{"compound": "3C-SiC", "space_group": "F-43m", "system": "(110) surface, 9.2 Å film, hydrogen-capped", "method": "DFT-PBE", "remark": "doubtful: it includes the strain energy of another functional's geometry", "E_surf with the bulk solid and H₂ molecules as reference states [J/m2]": -0.073}
{"compound": "4H-germanium", "space_group": "P6₃/mmc, no. 194", "system": "(0001) face, 6.6 Å film with H-terminated surfaces", "method": "PET-OMAD-S (machine-learned potential)", "E_surf with the bulk solid and H₂ molecules as reference states [J/m2]": 0.267}
{"compound": "SiGe", "space_group": "R3m, no. 160", "system": "(112̄0) face, 9.9 Å film with H-terminated surfaces", "method": "PET-OMat-S (machine-learned potential)", "E_surf with the bulk solid and H₂ molecules as reference states [J/m2]": 0.158}
{"compound": "Si₃GeSn₂", "space_group": "Imm2, no. 44", "system": "(1 0 0) face, 4.1 Å film with H-terminated surfaces", "method": "DFT-PBEsol", "E_surf with the bulk solid and H₂ molecules as reference states [J/m2]": 0.263}